Computed values

SiH2Cl on Si-terminated CoSi2(111) with 3.6 preadsorbed CO per nm², slab cell with a surface area of 1.12 nm² | r²SCAN+rVV10//rev-vdW-DF2 (remark: the same calculation in rev-vdW-DF2 missed its lab check on clean surfaces) | formation energy (against SiH4(g), HCl(g) and H2(g)): -1.56 eV | change in adsorption energy from the clean surface (positive if weaker): 0.33 eV
adsorbed MoF on the Si-terminated (110) surface of Mo3Si at a preadsorbed Si coverage of 14.8 atoms nm⁻², slab cell with a surface area of 1.35 nm² | optB88-vdW//rev-vdW-DF2 (remark: the same calculation in rev-vdW-DF2 missed its lab check on clean surfaces; the surface itself rearranges; the layer has a lower arrangement that the search missed) | formation energy (against Mo(s), HF(g) and H2(g)): -0.86 eV | change in adsorption energy from the clean surface (positive if weaker): -0.31 eV
hydrogen atom adsorbed on Al/Ni-terminated NiAl (110) with a prior H coverage of 10.7 per nm², slab cell with a surface area of 0.94 nm² | optB88-vdW//rev-vdW-DF2 (remark: the same calculation in rev-vdW-DF2 missed its lab check on clean surfaces) | formation energy (against H2(g)): 0.04 eV | change in adsorption energy from the clean surface (positive if weaker): 0.29 eV
single Ir atom adsorbed on Ir(111) with 23.3 preadsorbed B atoms per nm², slab cell with a surface area of 1.03 nm² | rev-vdW-DF2 (remark: this method missed its lab check on clean surfaces; the search may have missed a lower arrangement of the layer) | formation energy (against Ir(s)): 0.07 eV | change in adsorption energy from the clean surface (positive if weaker): -1.76 eV
O-site vacancy in amorphous quaternary In–Hf–Zn–O, In:Hf:Zn = 3:1:2, site-averaged, E_F at the CBM, relative to ½O2 | HSE06 (remark: a learned potential made the glass; not checked against measurements) | formation energy (charge +2): 3.12 eV
interstitial H near the interface of SiO2 on the polar faces of Al0.25Ga0.75N, 4.8 Å into the Al0.25Ga0.75N from interface 2, the N face, (000-1), of Al0.25Ga0.75N against SiO2, bonded to 1 N at charge +1, bonded to 3 Al at charge -1, Fermi level at the VBM of Al0.25Ga0.75N, against H2 molecules | r2SCAN (remark: one site in one model; not checked against measurements) | formation energy (charge +1): -0.30 eV | formation energy (charge 0): 2.79 eV | formation energy (charge -1): 3.98 eV
SiH3SiHSiH3 adsorbed on Si-terminated NbSi2(10-12) precovered with 7.8 CH3 per nm², 1.53 nm² cell | optB88-vdW//rev-vdW-DF2 (remark: the same calculation in rev-vdW-DF2 missed its lab check on clean surfaces; the surface itself rearranges; the layer rearranges into a higher form than its reference, and a lower one may exist; an adsorbed state may be short-lived; may include a further rebuilding of the surface) | formation energy (against SiH4(g) and H2(g)): 0.80 eV | change in adsorption energy from the clean surface (positive if weaker): 2.05 eV
COOH adsorbed on Ru(10-15) precovered with 1.8 acac per nm², 1.69 nm² cell, acac: acetylacetonate | optB88-vdW//rev-vdW-DF2 (remark: the same calculation in rev-vdW-DF2 missed its lab check on clean surfaces) | formation energy (against H2O(g), CH4(g) and H2(g)): 0.36 eV
near-interface H interstitial at coherently strained In0.5Ga0.5P on GaAs(001), 5.3 Å into the In0.5Ga0.5P from interface 1, bonded to 1 P at charge +1, bonded to 1 Ga at charge -1, Fermi level at the VBM of GaAs, against H2 molecules | r2SCAN (remark: one site in one model; its depth differs with its charge; not checked against measurements) | formation energy (charge +1): 0.83 eV | formation energy (charge -1): 2.07 eV
TiSi in Pnma, neutral Ti vacancy | RPBE on r²SCAN geometries (remark: not checked against measurements) | formation energy (against bulk Ti): 3.09 eV
CH on Al/Co-terminated CoAl(110) with 3.3 preadsorbed Al(CH3) per nm², slab cell with a surface area of 0.91 nm² | r²SCAN+rVV10//rev-vdW-DF2 (remark: the same calculation in rev-vdW-DF2 missed its lab check on clean surfaces; the slab's lower magnetic state isn't used) | formation energy (against CH4(g) and H2(g)): 0.88 eV | change in adsorption energy from the clean surface (positive if weaker): -0.02 eV
O_i close to the Si(001)–HfSiO4 boundary, 0.5 Å into the Si from interface 2, the lower (001) face of Si against HfSiO4, bonded to 3 Si at charge +2, bonded to 2 Si at charge -2, Fermi level at the VBM of Si, against O2 molecules | HSE06 (remark: one site in one model; not converged with the cell's size; its depth differs with its charge; not checked against measurements) | formation energy (charge +2): -1.63 eV | formation energy (charge +1): -1.40 eV
SiCl adsorbed on Ni-terminated δ-Ni2Si(100) (axes b < a < c) precovered with 9.6 SiCl per nm², 1.05 nm² cell | r²SCAN+rVV10//rev-vdW-DF2 (remark: the same calculation in rev-vdW-DF2 missed its lab check on clean surfaces; the surface itself rearranges; the layer rearranges into a higher form than its reference, and a lower one may exist; an adsorbed state may be short-lived) | formation energy (against SiH4(g), HCl(g) and H2(g)): 1.17 eV | change in adsorption energy from the clean surface (positive if weaker): 2.88 eV
F_O defect in amorphous InGaZnO4 with a low mass density of 4.75 g cm⁻³, E_F = E_CBM, chemical potentials from ½F2 and ½O2, O site with bonds of 1.88 Å to Ga, 2.10 and 2.22 Å to In and 2.47 Å to Zn before substitution | HSE06 (relaxed in HSE06) (remark: a learned potential made the glass; not checked against measurements; one site in one model; may include the glass's own relaxation; includes a lasting rearrangement of the glass) | formation energy (charge -1): -0.39 eV
ZnI on Cu(111) | RPBE//rev-vdW-DF2 (remark: the same calculation in rev-vdW-DF2 missed its lab check; an adsorbate has partly split; some starts fell apart, so it may be short-lived) | formation energy (against Zn(s), HI(g) and H2(g)): -1.10 eV
Al(N(CH3)2)Cp adsorbed on Al/Cu-terminated η2-CuAl(001) (axes b < c < a) | optB88-vdW//rev-vdW-DF2 (remark: the same calculation in rev-vdW-DF2 missed its lab check) | formation energy (against Al(s), CH4(g), NH3(g) and H2(g)): 5.23 eV
H_i close to the Ge(111)–GeO2 boundary, 5.8 Å into the amorphous GeO2 from interface 1, bonded to 1 O at charge +1, bonded to 1 O at charge -1, Fermi level at the VBM of Ge, against H2 molecules | r2SCAN (remark: one site in one model; includes a wider rearrangement of the stack; its depth differs with its charge; not checked against measurements) | formation energy (charge +1): 0.13 eV
interstitial H near the interface of SiO2 on 4H-SiC(1-100), 1.8 Å into the amorphous SiO2 from interface 2, bonded to 1 O at charge +1, bonded to 1 C at charge -1, Fermi level at the VBM of 4H-SiC, against H2 molecules | HISS (remark: one site in one model; not converged with the cell's size; its depth differs with its charge; not checked against measurements) | formation energy (charge -1): 1.26 eV
molecular N2 trapped interstitially in an amorphous In/Ga/Zn oxide, In:Ga:Zn = 2:1:2, adjacent to a void, where the charge 0 state is an N2 molecule with no metal bound to either N, Fermi energy at the conduction band edge, relative to gaseous N2 | HISS (remark: a learned potential made the glass; not checked against measurements; without dispersion; one site in one model; includes a lasting rearrangement of the glass) | formation energy (charge 0): 1.18 eV
SiClI2 adsorbed on Si-terminated Mo5Si3(110) | optB88-vdW//rev-vdW-DF2 (remark: the same calculation in rev-vdW-DF2 missed its lab check) | formation energy (against HCl(g), SiH4(g), HI(g) and H2(g)): -3.83 eV
SiH3 on Rh(211) in the presence of preadsorbed acac (1.7 ligands/nm²), 1.78 nm² cell, acac: acetylacetonate | RPBE//rev-vdW-DF2 (remark: the same calculation in rev-vdW-DF2 missed its lab check on clean surfaces; an adsorbed state may be short-lived) | formation energy (against SiH4(g) and H2(g)): -1.15 eV
SiN(CH3)2 on a NiSi(010) surface terminated by both Ni and Si atoms (indexed with b < a < c) | optB88-vdW//rev-vdW-DF2 (remark: the same calculation in rev-vdW-DF2 missed its lab check) | formation energy (against CH4(g), NH3(g), SiH4(g) and H2(g)): 0.18 eV
MoO2(acac)2 adsorbed on Mo(321), acac: acetylacetonate | optB88-vdW//rev-vdW-DF2 (remark: the same calculation in rev-vdW-DF2 missed its lab check; some starts fell apart, so it may be short-lived) | formation energy (against Mo(s), CH4(g), H2O(g) and H2(g)): 2.66 eV
Ta(CH3OH)(CH3O)3(NH)/ε-TaN(10-11) (N-terminated surface) | RPBE//rev-vdW-DF2 (remark: the same calculation in rev-vdW-DF2 missed its lab check) | formation energy (against Ta(s), CH4(g), H2O(g), NH3(g) and H2(g)): 0.72 eV
interstitial Cl in amorphous In-Ga-Zn oxide (In:Ga:Zn = 2:3:1), mean over sites, Fermi level at the conduction band minimum, against ½Cl2 | HSE06 (relaxed in HSE06) (remark: a learned potential made the glass; not checked against measurements) | formation energy (charge -1): -0.72 eV
SiI2CH3 adsorbed on the TiSi2 (131) facet terminated by silicon and titanium (C54 structure, a axis shortest, c axis longest) | optB88-vdW//rev-vdW-DF2 (remark: the same calculation in rev-vdW-DF2 missed its lab check; some starts fell apart, so it may be short-lived) | formation energy (against CH4(g), SiH4(g), HI(g) and H2(g)): -3.81 eV
V_In near the In0.5Ga0.5As/InP(001) interface, with the In0.5Ga0.5As pseudomorphic, 8.1 Å into the In0.5Ga0.5As from interface 1, at a site bonded to 4 As, Fermi level at the VBM of In0.5Ga0.5As, against tetragonal In | r2SCAN (remark: one site in one model; the defect moves or rebonds away from this site; not converged with the cell's size; not checked against measurements) | formation energy (charge +1): 3.08 eV
interstitial H near the interface of non-crystalline Al2O3 on β-Ga2O3(-201), 5.0 Å into the β-Ga2O3 from interface 2, bonded to 1 O at charge +1, bonded to 2 Ga at charge -1, Fermi level at the VBM of β-Ga2O3, against H2 molecules | r2SCAN (remark: one site in one model; not checked against measurements) | formation energy (charge +1): -2.14 eV | formation energy (charge -1): 4.54 eV
N_i near the a-Al2O3/a-InGaZn4O7 interface, 1.7 Å into the amorphous InGaZn4O7 from interface 1, bonded to 1 Al + 2 O at charge +3, bonded to 1 O + 3 Zn at charge -1, Fermi level at the VBM of amorphous InGaZn4O7, against N2 molecules | HSE06 (remark: one site in one model; its depth differs with its charge; not checked against measurements) | formation energy (charge +1): 1.73 eV
adsorbed Si atom on Pt(111) | RPBE//rev-vdW-DF2 (remark: the same calculation in rev-vdW-DF2 missed its lab check) | formation energy (against SiH4(g) and H2(g)): -1.42 eV
V_As near the Al2O3/As-terminated In0.5Ga0.5As(001) interface, 1.1 Å into the In0.5Ga0.5As from interface 1, the upper As-terminated (001) face of In0.5Ga0.5As against Al2O3, at a site bonded to 1 Al + 1 Ga + 1 In, Fermi level at the VBM of In0.5Ga0.5As, against grey As | r2SCAN (remark: one site in one model; not checked against measurements) | formation energy (charge -1): 2.36 eV
O_i in a-In-Ga-Zn-O (In:Ga:Zn = 3:1:2), site whose q = 0 optimized structure is a peroxide, cation distances 1.93 Å (Zn) and 2.44 Å (In) for one O, 2.27, 2.31 and 2.32 Å (all In) for the other, n-type limit with E_F at the CBM, ½O2 reservoir | HSE06 (relaxed in HSE06) (remark: a learned potential made the glass; not checked against measurements, and a related check on crystals missed; one site in one model; includes a lasting rearrangement of the glass; a lower form of another sort isn't counted) | formation energy (charge -1): 0.51 eV